Computed values

aqueous-phase germanium–oxygen bond cleavage by HCl in germanium modeled as the Ge(GeH3)3–OH cluster, with 3 extra waters treated explicitly, 1 mol L⁻¹ preassembled etchant, direct pathway involving no adduct by PBE0-D3(BJ)/SMD//B3LYP-D4 (remark: this method missed its lab check) → Gibbs energy barrier at 25 °C (largest rise from the reactants or any minimum reached first, even off the path) 30.9 kJ/mol, log10 of the Eyring rate per bond in s⁻¹ (25 °C, 1 mol/L of preassociated etchant) 7.4
single Rh adatom at an Ti-substituted A-type step of Rh(111), with every second edge atom replaced by Ti by transition-state theory on PBEsol (remark: the same calculation in r2SCAN+rVV10 missed its lab check on barriers; the added element's arrangement is assumed) → rate per path of descending the step by a hop (25 °C) 0.0051 s⁻¹, rate per path of descending the step by a hop (100 °C) 4.5 s⁻¹, rate per path of descending the step by a hop (250 °C) 10000 s⁻¹, rate per path of descending the step by a hop (400 °C) 730000 s⁻¹
amorphous phase of In-Ga-Zn-O with 4:1:1 cation stoichiometry, metal with a share of the trapped electrons at interstitial H (charge -1; with two electrons trapped on metals) by HSE06 ΔSCF on r2SCAN geometries (remark: not checked against measurements; a learned potential made the glass; some sites may ionize in a larger cell; some sites aren't minima in HSE06; most sites include a lasting rearrangement of the glass; most sites are probably less stable than at charge +1) → scatter (1σ) of the core-level In 3d binding-energy shift (over 23 sites where that is In) 0.25 eV
interstitial oxygen in amorphous indium gallium zinc oxide (In:Ga:Zn = 2:1:3), at a site where it rests at charge 0 as a peroxide ion, with O bonded to Zn at 2.01 Å, Zn at 2.01 Å, Zn at 2.05 Å, and O bonded to Zn at 1.92 Å, In at 2.20 Å by hybrid DFT (HSE06) (remark: a learned potential made the glass; not checked against measurements, and a related check on crystals missed; the RPA puts such levels lower in energy; one site in one model) → transition level below conduction band (0/-2) 0.86 eV
the gas-phase dissociative electron attachment e⁻ + HNO → NH + O⁻ by B2GP-PLYP-D3(BJ)//ωB97X-D3(BJ) (remark: not checked against measurements) → thermochemical threshold energy at 0 K 3.48 eV
wurtzite GaN co-doped with Zn (16.7% of cation sites) and Si (16.7% of cation sites), fully relaxed, single Ga32Zn8Si8N48 SQS, single domain by hybrid DFT (HSE06) (remark: the same calculation in r2SCAN+rVV10 missed its lab check) → piezoelectric constant d33 2.5 pm/V, piezoelectric constant d31 -1.3 pm/V, piezoelectric constant d15 -2.8 pm/V, piezoelectric constant d33,f of a clamped film (along c) 1.80 pm/V
amorphous phase of In-Ga-Zn-O with 5:1:6 cation stoichiometry, In atom (bonded to 5 O; 3.76 Å from the defect) at an O vacancy (charge 0; the missing O was bonded to 1 In and 3 Zn; nearest metals In at 1.5 Å, Zn at 1.5 Å, Zn at 2.4 Å, Zn at 2.9 Å and In at 3.5 Å) by LAK on r2SCAN geometries (remark: such values missed their lab check, which had only other elements; a learned potential made the glass; it may ionize in a larger cell) → quadrupole coupling C_Q of ¹¹⁵In 76 MHz
H atom loss from gaseous HfH3(SH) upon electron attachment, with rearrangement of the HfH2(SH)⁻ fragment by B2GP-PLYP-D3(BJ)//ωB97X-D3(BJ) (remark: not checked against measurements) → thermochemical threshold energy at 0 K -0.14 eV
the reaction CHC(C)O* → CC(C)O* + H* on Ru(10-15) by harmonic transition-state theory on optB88-vdW//rev-vdW-DF2 (remark: the same calculation in rev-vdW-DF2 missed its lab check on barriers) → log10 of the forward rate constant in s⁻¹ (200 °C) 6.9, log10 of the forward rate constant in s⁻¹ (300 °C) 8.1, log10 of the forward rate constant in s⁻¹ (400 °C) 8.9, log10 of the backward rate constant in s⁻¹ (300 °C, per site at unit coverages) 7.7
surface reaction AlH2F_ads → AlH2_ads + F_ads on single-crystal Mo(110) by r2SCAN+rVV10//rev-vdW-DF2 (remark: this method puts whole depositions too far uphill) → reaction energy (each species adsorbed separately) 0.78 eV
amorphous InGaZnO4 with a low mass density of 5.53 g cm⁻³, O atom (neighbours Zn at 1.90 Å (which has 4 O), Ga at 1.95 Å (5 O), Zn at 1.98 Å (4 O), In at 2.32 Å (6 O)), non-defective cell, melt-quench realization 1, spectrum broadened by 1 eV, photon energies calibrated using the experimental ZnO peak by LAK with a full core hole on r2SCAN geometries (remark: not checked against measurements; a learned potential made the glass) → peak cross-section of the O K-edge absorption (1st of 3 peaks) 1.23 Mb, peak cross-section of the O K-edge absorption (2nd of 3 peaks) 0.81 Mb, peak cross-section of the O K-edge absorption (3rd of 3 peaks) 0.43 Mb
TaN(001)/m-HfO2(001)/TaN(001) stack, O atom (bonded to 2 Hf at 1.98 to 2.19 Å and 1 Ta at 2.09 Å; 3.0 Å from the defect's centre; 2.0 Å into the monoclinic HfO2(001) from the electrode's outer plane) at O on N's site (in the electrode's outer plane) in a stack by LAK ΔSCF on r2SCAN geometries (remark: atoms' shifts narrowly missed their lab check; one small model of the interface; the stack has a lower, rebuilt form; the oxide's binding energies are probably too high) → core-level O 1s binding energy (from the Fermi level, calibrated to one measured line) 531.48 eV